[SevenNet-0 (machine-learned potential)] Ba2MgSeO6 in Fm-3m, cubic, H(i)^{0}, 40 atoms per supercell, pure elements as reference: formation energy = -0.31 eV
[DFT (PBEsol)] Heusler VNi2Ga: D(E) averaged from about 0.4 eV below to about 0.4 eV above E_F = 1.048 states/eV per atom
[hybrid DFT (HSE06)] Mg4IrCu in P4/mmm, tetragonal, Mg(Cu)^{0}, 24 atoms per supercell, pure elements as reference (remark: doubtful: it includes the strain energy of another functional's geometry): formation energy = 0.75 eV
[DFT (PBEsol)] V2AlF9 in P-3m1: D(E) averaged from about 0.4 eV below to about 0.4 eV above E_F = 0.431 states/eV per atom, degree of spin polarisation around E_F = 100 %, largest single-site spin moment (m_max) = 1.600 μ_B
[DFT (r2SCAN)] BaPdAg2In4 in R-3m, (10-10) surface, 5.4 Å film: surface energy = 0.67 J/m2
[DFT (PBEsol)] Mn2AgAuCu2Al2 in P-4m2, tetragonal: atomic volume = 14.1 Å³/atom
[DFT (r2SCAN)] Y5Ru2Au in Fmmm, neutral Ru vacancy (site 1 of 2), 32-atom cell, from the pure elements: formation energy = 1.18 eV
[DFT-LDA] RbAuC2 in P4/mmm, tetragonal, Ba(Rb), 1 of 8 replaced (remark: doubtful: it includes the strain energy of another functional's geometry): substitutional energy = -1.23 eV
[DFT (PBEsol)] ordered In0.6Ga0.4As0.8Sb0.2 in Cm, monoclinic: incompressibility = 57 GPa
[optB88-vdW] BaPbCl4 in P4/mmm, tetragonal, (101) slab, film thickness 4.1 Å: surface energy = 0.35 J/m2
[DFT (r2SCAN)] CaAlSi in I41md: D(E) averaged from about 0.2 eV below to about 0.2 eV above E_F = 0.326 states/eV per atom, VRH shear modulus G = 47.04 GPa, Hill-averaged Young's modulus = 113.6 GPa, single-crystal elastic constant C11 = 117.3 GPa, single-crystal elastic constant C12 = 25.09 GPa, single-crystal elastic constant C13 = 35.50 GPa
[DFT (r2SCAN)] Rb4MnBr6 in R-3c, rhombohedral, O(i)^{0}, 44-site supercell: net spin magnetisation per cell = 20 μ_B, largest single-site spin moment (m_max) = 4.637 μ_B